DFT results

Formula & System & Method & Remark & Energy required for desorption of the etch product [eV] \\
\hline
HfF₄ (amorphous) & reaction HfH3* + F* → Hf vacancy + HfH3F(g) at a top Hf atom (originally bonded to 6 F), lateral cell area of 1.39 nm² & ωB97M-V//r2SCAN+rVV10 & not checked against measurements; includes a rearrangement of the surface; one site of one small amorphous model & 3.56 \\